## In₅BN₆ [P31m, #157]
r²SCAN results
volume: 13 Å³ per atom